{"compound": "KSr2O6I", "space_group": "R-3", "method": "PBEsol", "softest optical mode frequency at q = 0 (negative if unstable) [1/cm]": 98.85, "mean clamped-ion dielectric constant": 3.310, "directionally averaged long-wavelength refractive index": 1.819, "Δn (ne − no)": 0.014}
{"compound": "Ta4AlW5", "space_group": "No. 123", "system": "+0.5% equibiaxial strain in (001)", "method": "r2SCAN", "softest optical mode frequency at q = 0 (negative if unstable) [1/cm]": 45.79}
{"compound": "RbPtO6Cl", "space_group": "No. 149", "method": "r2SCAN", "softest optical mode frequency at q = 0 (negative if unstable) [1/cm]": 66.91, "mean clamped-ion dielectric constant": 4.239, "directionally averaged long-wavelength refractive index": 2.059, "Δn (ne − no)": -0.671}
{"compound": "CdInAlSe3Te", "space_group": "No. 1", "method": "PET-OMat-S (machine-learned potential)", "softest optical mode frequency at q = 0 (negative if unstable) [1/cm]": 54.51}
{"compound": "RbScO2", "space_group": "I-42d", "method": "PBEsol", "softest optical mode frequency at q = 0 (negative if unstable) [1/cm]": 71.39, "mean clamped-ion dielectric constant": 3.288, "directionally averaged long-wavelength refractive index": 1.813, "Δn (ne − no)": -0.028}
{"compound": "TiSnSe2Te2", "space_group": "No. 12", "system": "in the unit cell of HfSnSe2Te2", "method": "PBEsol", "softest optical mode frequency at q = 0 (negative if unstable) [1/cm]": 38.74}
{"compound": "wurtzite indium phosphide", "system": "uniaxial strain ε = -1.6% along [11-20]", "method": "MACE-MPA-0 (machine-learned potential)", "softest optical mode frequency at q = 0 (negative if unstable) [1/cm]": 58.92}
{"compound": "IrIn6", "space_group": "No. 123", "system": "at 4 GPa", "method": "HSE06", "softest optical mode frequency at q = 0 (negative if unstable) [1/cm]": 38.95}
{"compound": "Ca2HgNSb", "space_group": "No. 123", "method": "HSE06", "softest optical mode frequency at q = 0 (negative if unstable) [1/cm]": 33.55}
{"compound": "C54 titanium digermanide", "system": "(100) biaxial strain, ε∥ = +2%, ε⊥ = 0", "method": "PET-OMat-S (machine-learned potential)", "softest optical mode frequency at q = 0 (negative if unstable) [1/cm]": 91.48}
{"compound": "In3P2Sb", "space_group": "P-4m2", "method": "PBEsol", "softest optical mode frequency at q = 0 (negative if unstable) [1/cm]": 29.10}
{"compound": "Be2Sn2P3Sb", "space_group": "C2", "method": "r2SCAN", "softest optical mode frequency at q = 0 (negative if unstable) [1/cm]": 89.53}